{"compound": "A15 Nb3Sn", "space_group": "Pm-3n", "system": "at 9 GPa", "method": "PBE", "DOS within ~0.2 eV of E_F [states/eV per atom]": 1.388}